Calculated properties

crystal, symmetry, case, method, remark, result
Ir3InAl2, P4/mmm, -, DFT-PBEsol, -, DOS near E_F (about ±0.2 eV) 0.288 states/eV per atom; arithmetic mean of the Voigt and Reuss shear moduli 101.0 GPa; polycrystalline Young's modulus (Hill) 263.4 GPa; elastic tensor component C11 391.1 GPa; elastic tensor component C12 122.5 GPa; elastic tensor component C13 171.4 GPa
PtV₃N, Pmmm, -, optB86b-vdW, -, DOS near E_F (about ±0.2 eV) 0.861 states/eV per atom
Hf₃CB₂, I4/mmm, -, DFT-PBEsol, -, DOS near E_F (about ±0.2 eV) 0.406 states/eV per atom; arithmetic mean of the Voigt and Reuss shear moduli 120.6 GPa; polycrystalline Young's modulus (Hill) 300.9 GPa; elastic tensor component C11 343.6 GPa; elastic tensor component C12 169.2 GPa; elastic tensor component C13 77.06 GPa
Hg₃Mg₂S₅, R3̄m, -, DFT (r2SCAN), -, DOS near E_F (about ±0.2 eV) 0.262 states/eV per atom
titanium monoaluminide, P6̄m2, -, LAK, -, DOS near E_F (about ±0.2 eV) 1.142 states/eV per atom; average band velocity magnitude at E_F 3.203 10⁵ m/s
MoPt, Pmma, +2.4% shear strain between [010] and [001], r2SCAN+SOC, -, DOS near E_F (about ±0.2 eV) 0.669 states/eV per atom; average band velocity magnitude at E_F 3.792 10⁵ m/s; energy difference ΔE with respect to the unstrained lattice 3.666 meV per atom; tangential stress 3.213 GPa
AgYLaSr, P4mm, in the CaLaYAg lattice, DFT (r2SCAN), -, DOS near E_F (about ±0.2 eV) 1.184 states/eV per atom; ħω_p (directional average) 2.929 eV; intraband plasma energy for polarisation parallel to the basal plane 3.170 eV; ω_p ∥ c 2.377 eV; direction-averaged resistivity scaling figure of merit (ρ_0λ) 20.63 10⁻¹⁶ Ω m²; resistivity–mean free path product in the basal plane 18.00 10⁻¹⁶ Ω m²
Sn₄Te₄SeS, P2/m, -, DFT (LDA), doubtful, DOS near E_F (about ±0.2 eV) 0.430 states/eV per atom
CuTiZr, I4mm, -, MS-B86bl, -, DOS near E_F (about ±0.2 eV) 0.592 states/eV per atom; average band velocity magnitude at E_F 3.348 10⁵ m/s
ZrRh, Cmcm, -, AM05, -, DOS near E_F (about ±0.2 eV) 0.738 states/eV per atom; average band velocity magnitude at E_F 3.881 10⁵ m/s
SnZn₆Nb, P4/mmm, in the NbPd₆Sn lattice, DFT-PBEsol, -, DOS near E_F (about ±0.2 eV) 0.347 states/eV per atom
Ti3MoAl2, P-3m1, -, DFT (LDA), -, DOS near E_F (about ±0.2 eV) 0.469 states/eV per atom